Simulation summary

According to HSE06-D3(BJ)//r²SCAN+rVV10 with a ωB97M-V cluster correction, the etch step (*Si)2(*SiH)SiF + HF(g) + H2O(g) → (*Si)2SiF2 + *SiH2 + H2O(g) (HF breaking the Si-Si dimer bond, with H2O as the proton's relay; biaxially strained by +2%) on H-Si(100) surface (2×1, 1 H on each dimer atom) (1.23 nm² surface cell) (remark: not checked against measurements) has a ΔE$_{ads}$ of the co-adsorbed reactant pair (negative if favorable) of -0.83 eV. According to HSE06-D3(BJ)//r²SCAN+rVV10 with a ωB97M-V cluster correction, the reaction O-Zr(NEtMe)3* + H2O + H2O → O-Zr(NEtMe)2(OH)* + HNEtMe + H2O (co-reactant's ligand exchange; following O-H* + Zr(NEtMe)4 → O-Zr(NEtMe)3* + HNEtMe; the grafted Zr is bonded to one O and one OH of the surface) on hydroxylated α-cristobalite SiO$_2$(101) (single silanols, 4.9 OH/nm²) (1.63 nm² supercell) (remark: not checked against measurements) has a pre-reaction co-adsorption energy of both molecules, negative if bound of -1.23 eV. According to ωB97M-V//r²SCAN+rVV10 with a CCSD(T) cluster correction, the etch step (*N)SiF3 + HF(g) + HF(g) → *NH + HF(g) + SiF4(g) (HF breaking the last Si-N back bond, with a second HF as the proton's relay; once the site has reacted with 2 HF; the site also has a dative bond) on β-Si3N4(0001) with 6.0 NH2 and 6.0 NH per nm² (1.50 nm² cell) (remark: not checked against measurements; a proton is already shared or passed in the adsorbed state; other bonds change too; the reference surface relaxed to a lower form) has a pre-reaction coadsorption energy of both molecules, negative when bound of -1.43 eV.